DFT results

Formula & Symmetry & System & Functional & Remark & Result \\
\hline
WVS4 & #187 & phosphorus substituting for sulfur (next to 3 V), with 25% phosphorus & HSE06 & - & net spin moment of the cell 0.008 μB; largest spin moment on one atom 0.004 μB \\
ordered Ge$_{1.5}$Si$_{1.5}$N$_4$ & R3 & bismuth substituting for silicon ($\mathrm{Bi_{Si}}$), 1 out of 6 & PBE0 & doubtful & net spin moment of the cell 0.500 μB; largest spin moment on one atom 0.115 μB \\
Cs$_3$SbAsI$_9$ & P3m1 & neutral cesium vacancy ($\mathrm{V_{Cs}}$) (site 2 of 3), 28-atom host supercell & r2SCAN & - & net spin moment of the cell 0.923 μB; largest spin moment on one atom 0.054 μB \\
bixbyite indium oxide & Ia$\bar{3}$ & cerium substituting for indium ($\mathrm{Ce_{In}}$) (site 2 of 2), 1 out of 16 & r2SCAN & doubtful & net spin moment of the cell 0.900 μB; largest spin moment on one atom 0.668 μB \\
Al2SiO5 & Pnnm & Sn substituting for Al (6-fold site), 1 in 8 & LAK & doubtful: the moment doesn't fit the electron count, so bands are partly filled on this k-mesh & net spin moment of the cell 0.500 μB; largest spin moment on one atom 0.187 μB \\
Sn3Ge3N8 & R3 & neutral N vacancy (next to 2 Ge and 1 Sn), 28-atom cell & PBE & doubtful: the moment doesn't fit the electron count, so bands are partly filled on this k-mesh & net spin moment of the cell 0.556 μB; largest spin moment on one atom 0.087 μB \\
ordered Zr$_{0.5}$Ti$_{0.5}$O$_2$ & I$\bar{4}$m2 & bismuth substituting for titanium ($\mathrm{Bi_{Ti}}$), 1 out of 5 & revPBE & - & net spin moment of the cell 1 μB; largest spin moment on one atom 0.165 μB \\
strontium selenide (SrSe) & Fm$\bar{3}$m & neutral selenium vacancy ($\mathrm{V_{Se}}$), 32-atom host supercell & r2SCAN & doubtful & net spin moment of the cell 0.000 μB \\
palladium thiophosphate (Pd$_3$P$_2$S$_8$) & P$\bar{3}$m1 & silicon substituting for phosphorus ($\mathrm{Si_{P}}$), 1 out of 4 & r²SCAN+D3(BJ) & doubtful: the moment doesn't fit the electron count, so bands are partly filled on this k-mesh & net spin moment of the cell 0.778 μB; largest spin moment on one atom 0.162 μB \\
sinoite (disilicon dinitride oxide) & - & gallium substituting for silicon ($\mathrm{Ga_{Si}}$), 1 out of 12 & PBEsol & doubtful & net spin moment of the cell 0.261 μB; largest spin moment on one atom 0.030 μB \\
ordered In$_{0.5}$Al$_{0.5}$Se & Cm & zinc substituting for aluminum ($\mathrm{Zn_{Al}}$) (site 3 of 3), 16.7% Zn-doped & r²SCANh & - & net spin moment of the cell 1 μB; largest spin moment on one atom 0.110 μB \\
GaInO3 & R32 & Zn substituting for In, 1 in 8 & PBEsol & - & net spin moment of the cell 0.999 μB; largest spin moment on one atom 0.087 μB \\
cubic barium fluoride & Fm$\bar{3}$m & cesium substituting for barium ($\mathrm{Cs_{Ba}}$), 12.5% Cs-doped & PBE & - & net spin moment of the cell 1 μB; largest spin moment on one atom 0.052 μB \\
ordered Ga$_{0.2}$Al$_{0.8}$As & Cm & neutral aluminum self-interstitial ($\mathrm{Al_{i}}$), 30-atom host supercell & HSE06 & doubtful & net spin moment of the cell 0.500 μB; largest spin moment on one atom 0.018 μB \\
BeF2 & P6222 & Au substituting for Be, 1 in 9 & r2SCAN & - & net spin moment of the cell 1 μB; largest spin moment on one atom 0.624 μB \\
RbNa$_2$BO$_3$ & Pmmn & hydrogen substituting for oxygen ($\mathrm{H_{O}}$) (5-fold site), 16.7% H-doped & optB88-vdW & doubtful & net spin moment of the cell 0.100 μB; largest spin moment on one atom 0.022 μB \\
ordered MoS$_{1.25}$Se$_{0.75}$ & P3m1 & iron substituting for molybdenum ($\mathrm{Fe_{Mo}}$) (site 3 of 4), 25% Fe-doped & vdW-DF-cx & doubtful: the moment doesn't fit the electron count, so bands are partly filled on this k-mesh & net spin moment of the cell 1.353 μB; largest spin moment on one atom 1.397 μB \\
MgBi$_2$TiS$_6$ & R3 & cadmium substituting for bismuth ($\mathrm{Cd_{Bi}}$) (site 2 of 2), 1 out of 6 & PBEsol & doubtful & net spin moment of the cell 0.265 μB; largest spin moment on one atom 0.018 μB \\
ferroelectric LiTaO3 & R3c & Pd substituting for Li, 1 in 8 & rev-vdW-DF2 & - & net spin moment of the cell 0.998 μB; largest spin moment on one atom 0.728 μB \\
BaAlBO$_3$F$_2$ & P$\bar{6}$2c & lanthanum substituting for barium ($\mathrm{La_{Ba}}$), 16.7% La-doped & r2SCAN & - & net spin moment of the cell 1 μB; largest spin moment on one atom 0.635 μB \\
1T-HfS2 & P-3m1 & Sc substituting for Hf, under +3% of biaxial strain in the (0001) plane, 1 in 9 & PBE+D3(BJ) & doubtful & net spin moment of the cell 0.686 μB; largest spin moment on one atom 0.030 μB \\
CdCl2-type NiCl2 & R-3m & Se substituting for Cl, under -2% of biaxial strain in the (0001) plane, 7.14% Se & rev-vdW-DF2 & - & net spin moment of the cell 13 μB; largest spin moment on one atom 1.407 μB \\
Bi$_2$AlFeO$_6$ & R3 & scandium substituting for iron ($\mathrm{Sc_{Fe}}$), 1 out of 4 & PBE & not the ground state & net spin moment of the cell 15 μB; largest spin moment on one atom 4.140 μB \\
iron arsenic sulfide (FeAsS) & P2$_1$/c & selenium substituting for arsenic ($\mathrm{Se_{As}}$), 1 out of 12 & PBEsol & doubtful & net spin moment of the cell 0.924 μB \\